amorphous phase of In-Ga-Zn-O with 2:1:2 cation stoichiometry, O atom (bonded to 2 In and 1 Zn; 3.36 Å from the defect) at interstitial H (charge +1; as a hydroxyl; nearest metals In at 2.6 Å, In at 2.7 Å, Ga at 2.7 Å, In at 2.8 Å and In at 3.0 Å); LAK on r2SCAN geometries (remark: such values missed their lab check; a learned potential made the glass); quadrupole coupling C_Q of ¹⁷O: 4.58 MHz
non-crystalline In-Zn oxide of metal composition In:Zn = 1:2, O atom (bonded to 2 In and 2 Zn at 2.01 to 2.23 Å), quenched structure 4, no defects; r2SCAN with semicore states (remark: such values missed their lab check; a learned potential made the glass); quadrupole coupling C_Q of ¹⁷O: -2.30 MHz
non-crystalline Ga-Zn oxide of metal composition Ga:Zn = 1:5, O atom (bonded to 1 Ga and 3 Zn at 1.88 to 2.08 Å) (the lower in coupling of 2 such), quenched structure 5, no defects; LAK on r2SCAN geometries (remark: such values missed their lab check; a learned potential made the glass); quadrupole coupling C_Q of ¹⁷O: -2.27 MHz
Ga2O3 in the amorphous state, O atom (bonded to 3 Ga; 2.67 Å from the defect) at an O vacancy holding one H (charge +1; as H on metal; the missing O was bonded to 3 Ga; nearest metals Ga at 1.9 Å, Ga at 2.1 Å, Ga at 2.1 Å, Ga at 3.0 Å and Ga at 3.2 Å); r2SCAN meta-GGA (remark: such values missed their lab check; a learned potential made the glass); quadrupole coupling C_Q of ¹⁷O: 5.36 MHz; field-gradient asymmetry η: 0.80
non-crystalline In-Zn oxide of metal composition In:Zn = 2:1, O atom (of a hydroxyl; neighbours Zn at 2.05 Å (which has 4 O), In at 2.21 Å (5 O), In at 2.26 Å (4 O); H at 0.975 Å; 0.97 Å from the defect) at interstitial H (charge -1; as a hydroxyl; nearest metals Zn at 2.5 Å, Zn at 2.6 Å, Zn at 2.6 Å, In at 2.7 Å and In at 2.8 Å); r2SCAN meta-GGA (remark: such values missed their lab check; a learned potential made the glass; it may ionize in a larger cell; metals trap two of the electrons, and in HSE06 such forms are almost never as stable as charge +1); quadrupole coupling C_Q of ¹⁷O: -6.45 MHz; field-gradient asymmetry η: 0.59
amorphous phase of In-Ga-Zn-O with 3:1:1 cation stoichiometry, O atom (bonded to 2 In and 2 Zn at 1.97 to 2.14 Å), quenched structure 6, no defects; r2SCAN with semicore states (remark: such values missed their lab check; a learned potential made the glass); quadrupole coupling C_Q of ¹⁷O: 3.16 MHz
amorphous phase of In-Ga-Zn-O with 1:4:1 cation stoichiometry, O atom (of a hydroxyl; neighbours Zn at 1.91 Å (which has 4 O), In at 2.18 Å (6 O); H at 0.973 Å; 0.97 Å from the defect) at interstitial H (charge +1; as a hydroxyl; nearest metals Zn at 2.4 Å, Ga at 2.6 Å, In at 2.7 Å, Ga at 2.9 Å and Ga at 3.3 Å); r2SCAN meta-GGA (remark: such values missed their lab check; a learned potential made the glass); quadrupole coupling C_Q of ¹⁷O: -6.19 MHz; field-gradient asymmetry η: 0.74
non-crystalline Ga-Zn oxide of metal composition Ga:Zn = 1:2, O atom (bonded to 3 Ga; 3.96 Å from the defect) at interstitial H (charge -1; as a hydroxyl; nearest metals Zn at 2.4 Å, Zn at 2.4 Å, Zn at 2.4 Å, Zn at 2.7 Å and Ga at 2.9 Å); HSE06 on r2SCAN geometries (remark: such values missed their lab check; a learned potential made the glass; it may ionize in a larger cell; metals trap two of the electrons, and in HSE06 such forms are almost never as stable as charge +1; includes a lasting rearrangement of the glass); quadrupole coupling C_Q of ¹⁷O: 4.73 MHz
amorphous In-Ga-Zn oxide (In:Ga:Zn = 3:2:1), O atom (bonded to 1 In and 2 Ga; 3.70 Å from the defect) at interstitial H (charge -1; as H on metal; nearest metals In at 1.8 Å, Ga at 2.0 Å, Zn at 2.0 Å, Ga at 2.8 Å and Ga at 3.1 Å); HSE06 on r2SCAN geometries (remark: such values missed their lab check; a learned potential made the glass; usually not the lowest form at this charge); quadrupole coupling C_Q of ¹⁷O: 4.50 MHz
non-crystalline In-Ga oxide of metal composition In:Ga = 3:1, O atom (bonded to 4 In; to 3 In without the defect; 3.54 Å from the defect) at an O vacancy with one H 3.6 Å away (charge -1; as H on metal; the missing O was bonded to 3 In and 1 Ga; the metals nearest to the vacant site are Ga at 1.3 Å, In at 1.7 Å, In at 2.6 Å, In at 2.6 Å and In at 3.7 Å); HSE06 on r2SCAN geometries (remark: such values missed their lab check; a learned potential made the glass; metals trap two of the electrons, and in HSE06 such forms are almost never as stable as charge +1); quadrupole coupling C_Q of ¹⁷O: -2.67 MHz
non-crystalline Ga-Zn oxide of metal composition Ga:Zn = 5:1, O atom (bonded to 3 Ga; 3.35 Å from the defect) at interstitial H (charge +1; as a hydroxyl; nearest metals Ga at 2.4 Å, Ga at 2.4 Å, Ga at 2.4 Å, Ga at 2.5 Å and Ga at 2.9 Å); HSE06 on r2SCAN geometries (remark: such values missed their lab check; a learned potential made the glass); quadrupole coupling C_Q of ¹⁷O: 5.57 MHz
non-crystalline In-Ga oxide of metal composition In:Ga = 2:1, O atom (bonded to 1 In and 2 Ga; 2.73 Å from the defect) at an O vacancy with one H 4.4 Å away (charge +1; as H on metal; the missing O was bonded to 1 In and 2 Ga; the metals nearest to the vacant site are Ga at 2.1 Å, Ga at 2.5 Å, In at 2.7 Å, In at 3.1 Å and Ga at 3.2 Å); HSE06 on r2SCAN geometries (remark: such values missed their lab check; a learned potential made the glass); quadrupole coupling C_Q of ¹⁷O: 4.75 MHz
amorphous phase of In-Ga-Zn-O with 5:1:6 cation stoichiometry, O atom (bonded to 2 In and 2 Zn; 2.83 Å from the defect) at an O vacancy with one H 3.3 Å away (charge -1; as H on metal; the missing O was bonded to 2 In and 2 Zn; the metals nearest to the vacant site are In at 1.6 Å, Zn at 1.8 Å, Zn at 2.0 Å, Zn at 2.3 Å and Zn at 3.6 Å); r2SCAN meta-GGA (remark: such values missed their lab check; a learned potential made the glass; it may ionize in a larger cell; metals trap two of the electrons, and in HSE06 such forms are almost never as stable as charge +1); quadrupole coupling C_Q of ¹⁷O: -2.77 MHz; field-gradient asymmetry η: 0.29
non-crystalline In-Zn oxide of metal composition In:Zn = 5:1, O atom (bonded to 2 In and 2 Zn; 2.68 Å from the defect) at an O vacancy holding two H (charge +2; as one H on metal and a hydroxyl; the missing O was bonded to 3 In; nearest metals In at 2.0 Å, In at 2.1 Å, In at 2.3 Å, Zn at 3.4 Å and In at 3.6 Å); LAK on r2SCAN geometries (remark: such values missed their lab check; a learned potential made the glass; the sign means little, as η is near 1); quadrupole coupling C_Q of ¹⁷O: 1.04 MHz
amorphous phase of In-Ga-Zn-O with 1:3:6 cation stoichiometry, O atom (bonded to 4 Zn at 1.87 to 2.03 Å), quenched structure 5, no defects; r2SCAN with semicore states (remark: such values missed their lab check; a learned potential made the glass); quadrupole coupling C_Q of ¹⁷O: -2.36 MHz
amorphous phase of In-Ga-Zn-O with 2:3:1 cation stoichiometry, O atom (bonded to 1 In and 2 Ga at 1.81 to 2.20 Å), quenched structure 4, no defects; r2SCAN with semicore states (remark: such values missed their lab check; a learned potential made the glass); quadrupole coupling C_Q of ¹⁷O: 5.50 MHz
amorphous InGaZnO4, O atom (bonded to 2 In and 2 Zn; to 2 In and 1 Zn without the defect; 3.96 Å from the defect) at an O vacancy (charge +2; the missing O was bonded to 1 In, 1 Ga and 2 Zn; nearest metals Zn at 2.2 Å, Zn at 2.4 Å, Ga at 2.5 Å, In at 2.6 Å and Ga at 3.5 Å); HSE06 on r2SCAN geometries (remark: such values missed their lab check; a learned potential made the glass); quadrupole coupling C_Q of ¹⁷O: -3.66 MHz
non-crystalline In-Zn oxide of metal composition In:Zn = 1:3, O atom (bonded to 1 In and 2 Zn; 3.28 Å from the defect) at an O vacancy with one H 3.2 Å away (charge -1; as H on metal; the missing O was bonded to 4 Zn; the metals nearest to the vacant site are Zn at 1.5 Å, Zn at 1.6 Å, Zn at 2.0 Å, Zn at 2.7 Å and Zn at 3.2 Å); LAK on r2SCAN geometries (remark: such values missed their lab check; a learned potential made the glass; it may ionize in a larger cell; metals trap two of the electrons, and in HSE06 such forms are almost never as stable as charge +1); quadrupole coupling C_Q of ¹⁷O: 5.00 MHz
non-crystalline Ga-Zn oxide of metal composition Ga:Zn = 1:1, O atom (neighbours Ga at 1.84 Å (which has 4 O), Zn at 1.99 Å (3 O), Ga at 2.17 Å (5 O), Zn at 2.24 Å (3 O); 2.89 Å from the defect) at an O vacancy holding one H (charge -1; as H on metal; the missing O was bonded to 1 Ga and 2 Zn; nearest metals Ga at 1.7 Å, Zn at 2.0 Å, Zn at 2.3 Å, Zn at 2.8 Å and Ga at 3.6 Å); LAK on r2SCAN geometries (remark: such values missed their lab check; a learned potential made the glass; it may ionize in a larger cell; metals trap two of the electrons; the sign means little, as η is near 1); quadrupole coupling C_Q of ¹⁷O: 1.85 MHz; field-gradient asymmetry η: 1
amorphous phase of In-Ga-Zn-O with 2:1:3 cation stoichiometry, O atom (bonded to 2 Ga and 1 Zn at 1.81 to 2.05 Å), quenched structure 5, no defects; LAK on r2SCAN geometries (remark: such values missed their lab check; a learned potential made the glass); quadrupole coupling C_Q of ¹⁷O: 4.23 MHz
non-crystalline In-Ga oxide of metal composition In:Ga = 1:2, O atom (bonded to 1 In and 2 Ga; 3.31 Å from the defect) at an O vacancy holding two H (charge +2; as one H on metal and a hydroxyl; the missing O was bonded to 3 Ga; nearest metals Ga at 1.8 Å, Ga at 2.3 Å, Ga at 2.7 Å, Ga at 3.0 Å and Ga at 3.0 Å); LAK on r2SCAN geometries (remark: such values missed their lab check; a learned potential made the glass); quadrupole coupling C_Q of ¹⁷O: 4.42 MHz
amorphous phase of In-Ga-Zn-O with 5:1:3 cation stoichiometry, O atom (bonded to 2 In and 1 Zn; 3.59 Å from the defect) at an O vacancy holding two H (charge +2; as one H on metal and a hydroxyl; the missing O was bonded to 2 In and 2 Zn; nearest metals In at 1.9 Å, Zn at 2.1 Å, Zn at 2.2 Å, In at 2.6 Å and Zn at 3.7 Å); r2SCAN meta-GGA (remark: such values missed their lab check; a learned potential made the glass); quadrupole coupling C_Q of ¹⁷O: 4.64 MHz; field-gradient asymmetry η: 0.34
non-crystalline In-Ga oxide of metal composition In:Ga = 1:1, O atom (bonded to 2 In and 1 Ga; 3.49 Å from the defect) at an O vacancy holding two H (charge +2; as one H on metal and a hydroxyl; the missing O was bonded to 3 Ga; nearest metals Ga at 1.9 Å, Ga at 2.0 Å, Ga at 2.4 Å, In at 3.3 Å and Ga at 3.3 Å); r2SCAN meta-GGA (remark: such values missed their lab check; a learned potential made the glass); quadrupole coupling C_Q of ¹⁷O: 4.68 MHz; field-gradient asymmetry η: 0.23
non-crystalline In-Ga oxide of metal composition In:Ga = 1:5, O atom (bonded to 1 In and 2 Ga; 2.15 Å from the defect) at an O vacancy (charge 0; the missing O was bonded to 1 In and 2 Ga; nearest metals Ga at 1.3 Å, Ga at 1.4 Å, In at 2.6 Å, Ga at 3.3 Å and In at 3.7 Å); LAK on r2SCAN geometries (remark: such values missed their lab check; a learned potential made the glass); quadrupole coupling C_Q of ¹⁷O: 5.55 MHz